Simulation summary

Calculations on CdHgS2 (Pna21, No. 33) with r2SCAN+rVV10 yield an elastic shear modulus of 14.5 GPa, a Young's modulus of 40.3 GPa, a Poisson ratio (ν) of 0.39, a crystallographic density Dx of 6.18 g/cm^3, an inverse volume compressibility of 62.1 GPa and a universal anisotropic index of 0.25.

Calculations on AlAu2Zr (Fm-3m, No. 225) with r2SCAN yield an elastic shear modulus of 20.2 GPa, a Young's modulus of 58.1 GPa, a Poisson ratio (ν) of 0.44, a crystallographic density Dx of 11.8 g/cm^3, an inverse volume compressibility of 151 GPa and a universal anisotropic index of 3.1.

Calculations on CNbTi3 (C2/m, No. 12) with r2SCAN yield an elastic shear modulus of 60.2 GPa, a Young's modulus of 160 GPa, a Poisson ratio (ν) of 0.33, a crystallographic density Dx of 5.53 g/cm^3, an inverse volume compressibility of 153 GPa and a universal anisotropic index of 0.24.

Calculations on C10H7Cl2NO (P-1) with r2SCAN+rVV10 yield an elastic shear modulus of 6.0 GPa, a Young's modulus of 15.6 GPa, a Poisson ratio (ν) of 0.30, a crystallographic density Dx of 1.69 g/cm^3, an inverse volume compressibility of 12.5 GPa and a universal anisotropic index of 2.7.

Calculations on F4NaSb (P21/c, No. 14) with r2SCAN+rVV10 yield an elastic shear modulus of 10.2 GPa, a Young's modulus of 26.4 GPa, a Poisson ratio (ν) of 0.29, a crystallographic density Dx of 4.17 g/cm^3, an inverse volume compressibility of 18.1 GPa and a universal anisotropic index of 1.7. As measured, it has a density of 3.83 g/cm³.

Calculations on Co2GeSi (P21, No. 4) with r2SCAN yield an elastic shear modulus of 106 GPa, a Young's modulus of 273 GPa, a Poisson ratio (ν) of 0.28, a crystallographic density Dx of 8.06 g/cm^3, an inverse volume compressibility of 209 GPa and a universal anisotropic index of 0.04.

Calculations on Ba2IrPtSr6 (Fm-3m, No. 225) with r2SCAN yield an elastic shear modulus of 12.9 GPa, a Young's modulus of 32.6 GPa, a Poisson ratio (ν) of 0.26, a crystallographic density Dx of 4.44 g/cm^3, an inverse volume compressibility of 22.8 GPa and a universal anisotropic index of 0.31.

Calculations on B2Co5Ta3 (P4/mbm, No. 127) with r2SCAN yield an elastic shear modulus of 140 GPa, a Young's modulus of 356 GPa, a Poisson ratio (ν) of 0.27, a crystallographic density Dx of 12.4 g/cm^3, an inverse volume compressibility of 259 GPa and a universal anisotropic index of 0.35.

With r2SCAN, we obtain for AgSi2Y (Cmcm, No. 63) an elastic shear modulus of 54.5 GPa, a Young's modulus of 139 GPa, a Poisson ratio (ν) of 0.27, a crystallographic density Dx of 5.62 g/cm^3, an inverse volume compressibility of 99.8 GPa and a universal anisotropic index of 0.15.

Calculations on ScNi2B (P6222) with r2SCAN yield an elastic shear modulus of 63.2 GPa, a Young's modulus of 168 GPa, a Poisson ratio (ν) of 0.33, a crystallographic density Dx of 5.97 g/cm^3, an inverse volume compressibility of 168 GPa and a universal anisotropic index of 0.15.

Calculations on Bi2Sr2Zn (Cmc21, No. 36) with r2SCAN+rVV10 yield an elastic shear modulus of 19.0 GPa, a Young's modulus of 48.0 GPa, a Poisson ratio (ν) of 0.26, a crystallographic density Dx of 6.57 g/cm^3, an inverse volume compressibility of 30.8 GPa and a universal anisotropic index of 1.4.

With r2SCAN+rVV10, we obtain for Ag3SbTe4 (Pmn21, No. 31) an elastic shear modulus of 11.2 GPa, a Young's modulus of 30.9 GPa, a Poisson ratio (ν) of 0.38, a crystallographic density Dx of 6.12 g/cm^3, an inverse volume compressibility of 41.8 GPa and a universal anisotropic index of 0.42.

With r2SCAN, we obtain for LaNiGa3 (I4mm) an elastic shear modulus of 48.6 GPa, a Young's modulus of 124 GPa, a Poisson ratio (ν) of 0.28, a crystallographic density Dx of 7.21 g/cm^3, an inverse volume compressibility of 92.0 GPa and a universal anisotropic index of 0.19.

With r2SCAN, we obtain for AlC2SbTi4 (P-6m2, No. 187) an elastic shear modulus of 99.1 GPa, a Young's modulus of 242 GPa, a Poisson ratio (ν) of 0.22, a crystallographic density Dx of 5.25 g/cm^3, an inverse volume compressibility of 145 GPa and a universal anisotropic index of 0.03.

Calculations on Hf3O8Zr (P-1, No. 2) with r2SCAN yield an elastic shear modulus of 100 GPa, a Young's modulus of 258 GPa, a Poisson ratio (ν) of 0.29, a crystallographic density Dx of 9.00 g/cm^3, an inverse volume compressibility of 191 GPa and a universal anisotropic index of 0.62.

Calculations on SrMoO3(HAsO4)·H2O (C2/c, No. 15) with r2SCAN yield an elastic shear modulus of 11.7 GPa, a Young's modulus of 32.3 GPa, a Poisson ratio (ν) of 0.37, a crystallographic density Dx of 3.79 g/cm^3, an inverse volume compressibility of 41.4 GPa and a universal anisotropic index of 13.